Calculated properties

| formula | case | method | remark | result |
|---|---|---|---|---|
| amorphous Ga-Zn-O with Ga:Zn = 5:1 | O atom (bonded to 2 Ga and 1 Zn; to 3 Ga without the defect; 2.82 Å from the defect) at an O vacancy holding one H (charge +1; as H on metal; the missing O was bonded to 2 Ga and 1 Zn; nearest metals Ga at 1.9 Å, Ga at 2.0 Å, Ga at 3.2 Å, Ga at 3.3 Å and Zn at 3.5 Å) | r2SCAN | such values missed their lab check; a learned potential made the glass | ¹⁷O quadrupole coupling C_Q (eQV_zz/h) 5.36 MHz; quadrupolar asymmetry parameter ηQ 0.07 |
| amorphous In-Zn oxide (In:Zn = 1:1) | O atom (bonded to 1 In and 3 Zn at 1.90 to 2.09 Å), defect-free, quenched sample 2 | HSE06 on r2SCAN geometries | such values missed their lab check; a learned potential made the glass | ¹⁷O quadrupole coupling C_Q (eQV_zz/h) -2.32 MHz |
| amorphous mixed oxide of indium, gallium and zinc in the atomic proportions 1:3:6 | O atom (bonded to 3 Zn; 3.06 Å from the defect) at an O vacancy holding one H (charge +1; as H on metal; the missing O was bonded to 1 Ga and 3 Zn; nearest metals Zn at 1.7 Å, Zn at 1.9 Å, Zn at 2.2 Å, Ga at 2.9 Å and Zn at 2.9 Å) | LAK on r2SCAN geometries | such values missed their lab check; a learned potential made the glass | ¹⁷O quadrupole coupling C_Q (eQV_zz/h) 4.40 MHz |
| amorphous mixed oxide of indium, gallium and zinc in the atomic proportions 4:1:1 | O atom (bonded to 3 In; 3.98 Å from the defect) at interstitial H (charge -1; as a hydroxyl; nearest metals In at 2.4 Å, In at 2.4 Å, In at 2.5 Å, In at 2.9 Å and Ga at 3.0 Å) | HSE06 on r2SCAN geometries | such values missed their lab check; a learned potential made the glass; metals trap two of the electrons, and in HSE06 such forms are almost never as stable as charge +1; includes a lasting rearrangement of the glass | ¹⁷O quadrupole coupling C_Q (eQV_zz/h) 4.96 MHz |
| amorphous mixed oxide of indium, gallium and zinc in the atomic proportions 1:3:2 | O atom (bonded to 1 In and 2 Ga; 2.44 Å from the defect) at an O vacancy holding one H (charge -1; as H on metal; the missing O was bonded to 1 In and 3 Ga; nearest metals Ga at 1.8 Å, Ga at 2.2 Å, In at 2.2 Å, Ga at 2.4 Å and Ga at 3.0 Å) | LAK on r2SCAN geometries | such values missed their lab check; a learned potential made the glass; metals trap two of the electrons, and in HSE06 such forms are almost never as stable as charge +1; includes a lasting rearrangement of the glass | ¹⁷O quadrupole coupling C_Q (eQV_zz/h) 5.07 MHz |
| amorphous In-Ga-Zn oxide (In:Ga:Zn = 2:1:1) | O atom (bonded to 2 In, 1 Ga and 1 Zn at 1.88 to 2.21 Å), defect-free, quenched sample 4 | r2SCAN | such values missed their lab check; a learned potential made the glass | ¹⁷O quadrupole coupling C_Q (eQV_zz/h) 3.13 MHz; quadrupolar asymmetry parameter ηQ 0.33 |
| amorphous Ga-Zn oxide (Ga:Zn = 1:2) | O atom (bonded to 2 Ga and 1 Zn at 1.81 to 1.99 Å) (the lower in coupling of 2 such), defect-free, quenched sample 1 | LAK on r2SCAN geometries | such values missed their lab check; a learned potential made the glass | ¹⁷O quadrupole coupling C_Q (eQV_zz/h) 4.57 MHz |
| amorphous In-Ga-O with In:Ga = 3:1 | O atom (bonded to 2 In and 1 Ga; to 3 In and 1 Ga without the defect; 2.95 Å from the defect) at an O vacancy (charge +2; the missing O was bonded to 2 In and 1 Ga; nearest metals In at 2.4 Å, In at 2.5 Å, Ga at 3.0 Å, In at 3.2 Å and Ga at 3.4 Å) | LAK on r2SCAN geometries | such values missed their lab check; a learned potential made the glass | ¹⁷O quadrupole coupling C_Q (eQV_zz/h) 3.70 MHz |
| amorphous mixed oxide of indium, gallium and zinc in the atomic proportions 5:1:6 | O atom (bonded to 2 In and 1 Zn; 1.82 Å from the defect) at interstitial H (charge -1; as a hydroxyl; nearest metals In at 2.6 Å, Zn at 2.6 Å, In at 2.7 Å, Zn at 2.7 Å and In at 2.8 Å) | LAK on r2SCAN geometries | such values missed their lab check; a learned potential made the glass; the structure isn't a minimum in HSE06; it may ionize in a larger cell; metals trap two of the electrons, and in HSE06 such forms are almost never as stable as charge +1; the sign means little, as η is near 1 | ¹⁷O quadrupole coupling C_Q (eQV_zz/h) 2.93 MHz |
| amorphous In-Zn-O with In:Zn = 1:5 | O atom (bonded to 2 In and 2 Zn at 1.98 to 2.19 Å), defect-free, quenched sample 2 | r2SCAN | such values missed their lab check; a learned potential made the glass | ¹⁷O quadrupole coupling C_Q (eQV_zz/h) -2.36 MHz; quadrupolar asymmetry parameter ηQ 0.77 |
| amorphous Ga2O3 | O atom (bonded to 3 Ga; 2.89 Å from the defect) (the lower in coupling of 2 such) at an O vacancy (charge 0; the missing O was bonded to 4 Ga; nearest metals Ga at 1.4 Å, Ga at 2.0 Å, Ga at 2.1 Å, Ga at 2.2 Å and Ga at 3.4 Å) | LAK on r2SCAN geometries | such values missed their lab check; a learned potential made the glass | ¹⁷O quadrupole coupling C_Q (eQV_zz/h) 3.87 MHz |
| amorphous InGaZnO4 | O atom (bonded to 2 In and 1 Ga; 3.08 Å from the defect) at interstitial H (charge -1; as a hydroxyl; nearest metals Zn at 2.4 Å, Ga at 2.6 Å, In at 2.6 Å, In at 2.9 Å and Zn at 3.2 Å) | LAK on r2SCAN geometries | such values missed their lab check; a learned potential made the glass; it may ionize in a larger cell; metals trap two of the electrons, and in HSE06 such forms are almost never as stable as charge +1; includes a lasting rearrangement of the glass | ¹⁷O quadrupole coupling C_Q (eQV_zz/h) 3.22 MHz |
| amorphous In-Ga-Zn oxide (In:Ga:Zn = 2:2:1) | O atom (bonded to 2 In, 1 Ga and 1 Zn; 3.43 Å from the defect) at interstitial H (charge -1; as H on metal; nearest metals Ga at 1.7 Å, Zn at 1.7 Å, In at 3.0 Å, Ga at 3.0 Å and In at 3.2 Å) | LAK on r2SCAN geometries | such values missed their lab check; a learned potential made the glass; usually not the lowest form at this charge; includes a lasting rearrangement of the glass | ¹⁷O quadrupole coupling C_Q (eQV_zz/h) 1.65 MHz |
| amorphous In-Ga-Zn oxide (In:Ga:Zn = 1:1:2) | O atom (bonded to 1 In, 1 Ga and 1 Zn; 3.01 Å from the defect) at an O vacancy (charge 0; the missing O was bonded to 1 In, 1 Ga and 2 Zn; nearest metals Zn at 1.6 Å, Zn at 1.7 Å, In at 2.1 Å, Ga at 2.9 Å and Ga at 3.7 Å) | HSE06 on r2SCAN geometries | such values missed their lab check; a learned potential made the glass; includes a lasting rearrangement of the glass | ¹⁷O quadrupole coupling C_Q (eQV_zz/h) 4.67 MHz |
| amorphous In-Zn-O with In:Zn = 1:2 | O atom (bonded to 1 In and 3 Zn; 3.67 Å from the defect) at an O vacancy (charge +2; the missing O was bonded to 3 In and 2 Zn; nearest metals Zn at 2.2 Å, In at 2.4 Å, In at 2.4 Å, Zn at 2.4 Å and In at 2.6 Å) | LAK on r2SCAN geometries | such values missed their lab check; a learned potential made the glass | ¹⁷O quadrupole coupling C_Q (eQV_zz/h) 2.11 MHz |
| amorphous mixed oxide of indium, gallium and zinc in the atomic proportions 3:1:2 | O atom (bonded to 4 Zn; 3.00 Å from the defect) at interstitial H (charge -1; as a hydroxyl; nearest metals Zn at 2.4 Å, Zn at 2.4 Å, Zn at 2.5 Å, In at 2.8 Å and In at 2.9 Å) | HSE06 on r2SCAN geometries | such values missed their lab check; a learned potential made the glass; metals trap two of the electrons, and in HSE06 such forms are almost never as stable as charge +1 | ¹⁷O quadrupole coupling C_Q (eQV_zz/h) -1.34 MHz |